[RPBE//r2SCAN+rVV10] bare Mo(110) surface, reaction HfCp2Me2 → HfC6H8* + C5H5* + CH3* (in which further bonds part too; HfCp2Me2 = bis(cyclopentadienyl)dimethylhafnium), 1.12 nm² cell (remark: r2SCAN+rVV10 missed its lab check on barriers; a higher saddle may lie on the way; other bonds change too; the saddle covers only part of the step): E_TS relative to the separated reactants = 0.88 eV, largest barrier from a minimum on the path itself = 0.39 eV
[r2SCAN+rVV10] 2×1-reconstructed Ge(100) with both atoms of each dimer terminated by one H apiece, MoF6 adsorbed, 1.28 nm² cell (remark: not checked against measurements; an electron probably moves on adsorption): energy change on adsorption of the intact molecule (negative if bound) = -0.67 eV